- EuAl2Ge2 (P-3m1), neutral Al-on-Eu antisite, 30-atom cell: HISS mean density of states in a window of roughly ±0.4 eV centred on EF 0.119 states/eV per atom, near-EF spin polarization 17.38 %, total spin moment per cell 35.34 Bohr magnetons, largest atomic spin magnetic moment 6.962 Bohr magnetons
- NbW2CN2 (Amm2): LAK (remark: doubtful: it includes the strain energy of another functional's geometry) formation energy -0.54 eV per atom
- Ta₃HfC₄ (Cmmm, No. 65), neutral O interstitial defect (Oᵢ), 32-atom supercell, referenced to the pure elements: optB88-vdW (remark: doubtful: it includes the strain energy of another functional's geometry) energy of formation 1.63 eV
- Au₄Ti (I4/m, No. 87): GGA-PBEsol (remark: doubtful: the average over energy may be far from the value at the Fermi level itself, and can even change the other way) mean density of states in a window of roughly ±0.2 eV centred on EF 0.690 states/eV per atom
- MoZr₂Mg (P4/mmm, No. 123): LDA (remark: doubtful: it includes the strain energy of another functional's geometry) formation energy 0.01 eV per atom
- SnGe2S3 (P21/m): GGA-PBEsol crystal density 4.548 g/cc, average nearest-neighbour interatomic distance 2.454 Å, a 5.553 Å, b lattice parameter 3.724 Å, lattice constant c 12.79 Å, conventional-cell β 96.15 deg
- Sn₂MgBa₂ (C2/m, No. 12): OFR2 (remark: doubtful: it includes the strain energy of another functional's geometry) formation energy -0.69 eV per atom
- MgCu2P2O8 (P1), Sb substituting for P (site 2 of 2), 1 in 8: GGA-PBEsol a 4.913 Å, b lattice parameter 5.348 Å, lattice constant c 6.354 Å, average of the 4 shortest interatomic distances from the doping site 1.891 Å, volume change per atom 2.596 %
- Sn₂Pd₄YMg (R-3m, No. 166): GGA-PBEsol average volume per atom 17.7 Å^3/atom
- BaCo2Ga9 (P6/mmm), neutral Ga vacancy (2-fold site), 24-atom cell: vdW-DF-cx mean density of states in a window of roughly ±0.4 eV centred on EF 0.425 states/eV per atom
- ordered W₀.₅Mo₁.₅C (P2, No. 3): GGA-PBEsol mean density of states in a window of roughly ±0.4 eV centred on EF 0.540 states/eV per atom
- Cu₂Nb (P6/mmm, No. 191), Hf dopant on a Nb site (Hf_{Nb}), 1 of 12 replaced: r²SCAN a 4.266 Å, lattice constant c 2.584 Å, average of the 14 shortest interatomic distances from the doping site 2.774 Å, volume change per atom 0.703 %
- Sn₂Al₃RhLa₃ (P-62m, No. 189): r²SCAN a 7.530 Å, lattice constant c 4.543 Å, crystal density 6.237 g/cc, average nearest-neighbour interatomic distance 2.899 Å, shortest interatomic contact 2.763 Å
- Zn₂Cu₅Au (Pbam, No. 55), Ni dopant on an Au site (Ni_{Au}), 1 of 4 replaced: r2SCAN+rVV10 mean density of states in a window of roughly ±0.4 eV centred on EF 0.290 states/eV per atom
- enargite-type copper selenophosphate, Si dopant on a P site (Si_{P}), 1 of 4 replaced: HSE (remark: doubtful: it includes the strain energy of another functional's geometry) substitutional energy -0.80 eV
- In3Ga2Sb5 (I-4m2): r²SCAN formation energy -0.22 eV per atom
- MoNbTa₂Se₈ (Imm2, No. 44), neutral Ta interstitial (Taᵢ), 24-atom supercell, referenced to the pure elements: rVV10 (remark: doubtful: the cells may differ in a second way, such as a distortion that only some of them made, so their differences needn't come from the stated change) energy of formation -0.47 eV
- GaMo₂C MAX phase (P6₃/mmc, No. 194), Co dopant on a Mo site (Co_{Mo}), 1 of 16 replaced: HSE substitutional energy 1.05 eV
- Y2ScIn2 (P4/mbm), (100) surface, 15.6 Å film: BEEF-vdW E_vac − EF 3.54 eV
- GaY₃S₆ (Cmc2₁, No. 36), Sn dopant on a Ga site (Sn_{Ga}), 1 of 4 replaced: r²SCAN a 10.69 Å, b lattice parameter 13.32 Å, lattice constant c 6.520 Å, average of the 4 shortest interatomic distances from the doping site 2.533 Å, volume change per atom 1.200 %
- SbSe₂ (R-3m, No. 166), 2D form, 1-layer-thick film: rVV10 cleavage energy 0.44 J/m2
- Zn₄Au₃Ba₂Ge (P-4m2, No. 115), neutral missing Zn atom (v_{Zn}) (site 2 of 3), 30-atom simulation cell: r²SCAN mean density of states in a window of roughly ±0.4 eV centred on EF 0.419 states/eV per atom
- GaCoSc₂ (Fm-3m, No. 225), (110) slab, thickness t = 9.0 Å: LDA (remark: not the ground state) magnetic moment per atom 0.00 Bohr magnetons per atom
- Ti3InN2 (P63/mmc), neutral N vacancy, 48-atom cell: v2-sregTM mean density of states in a window of roughly ±0.4 eV centred on EF 0.530 states/eV per atom
- Cu2Cr3SbS8 (R-3m), Ag substituting for Cu, 1 in 4: PBEsol+DMFT highest long-lived on-site d-electron moment in the paramagnetic (PM) phase 2.971 Bohr magnetons, largest equal-time local magnetic moment of any d shell 3.226 Bohr magnetons
- RbFrSb₃ (Fmmm, No. 69), Si dopant on a Sb site (Si_{Sb}) (site 1 of 2), 1 of 18 replaced: HISS (remark: doubtful) total spin moment per cell 1 Bohr magnetons
- manganese aluminum (I4₁/amd, No. 141), (101) slab, thickness t = 13.2 Å: PBEsol+DMFT highest long-lived on-site d-electron moment in the paramagnetic (PM) phase 3.480 Bohr magnetons, largest equal-time local magnetic moment of any d shell 3.612 Bohr magnetons
- Ga₂ZnCoSc₄ (R-3m, No. 166): GGA-PBEsol mean density of states in a window of roughly ±0.4 eV centred on EF 0.566 states/eV per atom, near-EF spin polarization 4.28 %, largest atomic spin magnetic moment 0.931 Bohr magnetons
- MoMn2Co (Fm-3m), neutral Co-on-Mn antisite, 32-atom cell, from the pure elements: GGA-PBEsol (remark: doubtful) energy of formation 0.46 eV
- Ca6GeO8 (Fm-3m), neutral Ge-on-Ca antisite, 30-atom cell, from the pure elements: HSE energy of formation 4.74 eV
- Co₂PrSi₂ (I4/mmm, No. 139): HSEsol magnetic moment per atom 0.40 Bohr magnetons per atom
- SrScCuTe3 (Cmcm), (110) surface, 4.0 Å film: r²SCAN electron affinity (EA) 3.79 eV